With PBEsol+DMFT, we obtain for MgZn5Y4Mn2 in I4mm a largest screened d-shell local moment in the paramagnetic phase of 3.374 Bohr magnetons and a largest instantaneous d-electron local moment of 3.517 Bohr magnetons.
Calculations on Mg2Cd2SeTe3 in Amm2 with PET-MAD-S 1.6 (machine-learned potential) yield a lowest optical-branch frequency at the BZ center (negative for an imaginary mode) of 29.82 cm⁻¹.
Calculations on Sc2TiZn in P4/mmm with PBEsol yield a ΔE_f of -0.13 eV per atom.
Calculations on MgPt2Si in I4/mmm with TPSS yield a DOS near E_F (about ±0.2 eV) of 0.714 states/eV per atom and a mean Fermi speed of 4.118 10⁵ m/s.